## CeUSb2 [No. 164]
DFT (r2SCAN) results
magnetic moment: 1.00 μB per atom

## Nb18O19 [P4/mmm]
r²SCANh results
magnetic moment: 0.01 μB per atom

## SrLaZnSbO6 [Pc]
DFT (r2SCAN) results
magnetic moment: 0.00 μB per atom

## BeSi4O9 [No. 39]
DFT (r2SCAN) results
magnetic moment: 0.00 μB per atom